First-principles data

tetragonal In2 La4 O1 [I4/mmm, No. 139]
functional: DFT (r2SCAN)
density of states N(E) averaged over approximately EF ± 0.4 eV: 0.795 states/eV per atom

tetragonal C2 Mg1 [P42/mnm, No. 136], Pd-on-Mg substitution (Pd_Mg), 1 out of 16
functional: hybrid DFT (HSE06)
remark: doubtful: the cell's symmetry or starting geometry may have kept it from a lower structure
average nearest-neighbor distance at the 2-coordinate dopant site: 2.008 Å

CdS [R3m], (11-20) surface, 6.2 Å film
functional: hybrid DFT (HSE06)
theoretical electronic band gap: 2.88 eV
expt.: bulk CdS (phase not stated): band gap 2.43 eV (298 K, direct, bulk value)

Ni2SiO4 spinel, Cd-on-Ni substitution (Cd_Ni), 1 out of 8
functional: DFT-PBEsol
substitutional energy: -0.20 eV

hexagonal La3 Ni1 Pd2 Sn3 (10-10) surface [P-62m, No. 189], film 19.7 angstroms in thickness
functional: HSE12s
remark: doubtful: it includes the strain energy of another functional's geometry
surface energy γ: 1.09 J m-2

trigonal Cd6 S2 Se3 Te1 [P31m, No. 157], neutral Cd vacancy defect (Vac_Cd) (next to 2 S, 1 Se and 1 Te), 36-atom supercell
functional: DFT-PBEsol
remark: doubtful
net spin magnetization integrated over the cell: 0.499 Bohr magnetons
highest spin magnetic moment among all atomic sites: 0.139 Bohr magnetons

rhombohedral Br6 Ga2 Pb1 [R3, No. 146], neutral Pb-on-Ga antisite (Pb_Ga) (site 1 of 2), 36-atom supercell
functional: r2SCAN+D3(BJ)
net spin magnetization integrated over the cell: 1 Bohr magnetons
highest spin magnetic moment among all atomic sites: 0.341 Bohr magnetons

tetragonal Au2 Ba1 Y1 [P4/mmm, No. 123], Ag-on-Au substitution (Ag_Au), 1 out of 16
functional: DFT (r2SCAN)
density of states N(E) averaged over approximately EF ± 0.4 eV: 0.731 states/eV per atom

orthorhombic B2 Ni3 Pd1 [Fmm2, No. 42]
functional: DFT-PBEsol
density of states N(E) averaged over approximately EF ± 0.4 eV: 0.595 states/eV per atom

tetragonal Ag1 Au6 In2 (100) surface [P42/mnm, No. 136], film 13.3 angstroms in thickness
functional: PET-OMAD-S (machine-learned potential)
surface energy γ: 1.02 J m-2

Zr6VNiO2 [Amm2]
functional: DFT-PBEsol
ΔHf: -1.23 eV/atom

B2 NiAl, W-on-Ni substitution (W_Ni), 1 out of 16
functional: optB88-vdW
density of states N(E) averaged over approximately EF ± 0.4 eV: 0.468 states/eV per atom

tetragonal Mg1 Pb2 S2 Se1 [I4/mmm, No. 139]
functional: DFT-PBEsol
theoretical largest energy gap near the Fermi level: 0.904 eV
theoretical HOMO-LUMO energy gap ΔEHL: 0.904 eV

RbTbS2 [R-3m]
functional: HLE17
highest spin magnetic moment among all atomic sites: 5.477 Bohr magnetons

2H-VSe2 [P63/mmc, No. 194], two-dimensional structure, 3-layer
functional: rVV10
cleavage energy Ecl: 0.45 J m-2

tetragonal Pt1 Rh1 Ru2 (110) surface [P4mm, No. 99], film 3.8 angstroms in thickness
functional: DFT-PBEsol
density of states N(E) averaged over approximately EF ± 0.2 eV: 1.551 states/eV per atom

tetragonal Cl4 Cs2 Mg1 (100) surface [I4/mmm, No. 139], film 12.6 angstroms in thickness
functional: N12-SX
theoretical smallest direct gap: 5.525 eV

monoclinic C2 Ge1 Si4 [Cm, No. 8], Al-on-Si substitution (Al_Si) (site 5 of 8), 1 out of 24
functional: hybrid DFT (HSE06)
substitutional energy: 0.79 eV

HfZr3Bi4 [Pmmn], neutral Zr vacancy (next to 6 Bi, 1 Hf and 3 Zr), 32-atom cell, from the pure elements
functional: BEEF-vdW
remark: doubtful: it includes the strain energy of another functional's geometry
formation energy: 2.03 eV

monoclinic Ni5 Pd7 [C2/m, No. 12]
functional: DFT (r2SCAN)
minimum atomic pair distance r_min: 2.540 Å

cubic Be1 Hg3 Te4 [P-43m, No. 215], neutral Be vacancy defect (Vac_Be), 32-atom supercell
functional: DFT (r2SCAN)
average displacement of first-nearest-neighbor atoms away from the defect site: -0.035 Å
maximum change in position of a host atom: 0.128 Å

Zr2TiSe3Te3 [P3m1], As substituting for Se (site 3 of 3), 1 in 12
functional: DFT (LDA)
remark: doubtful: it includes the strain energy of another functional's geometry
substitutional energy: 1.64 eV

tetragonal Cu2 S4 Sn1 Zn1 [I-4, No. 82], Au-on-Sn substitution (Au_Sn), 1 out of 4
functional: DFT (r2SCAN)
remark: doubtful
substitutional energy: 2.06 eV

orthorhombic Al3 As2 Ga1 P2 [Cmm2, No. 35], Sn-on-Ga substitution (Sn_Ga), 1 out of 4
functional: DFT-PBEsol
substitutional energy: 1.43 eV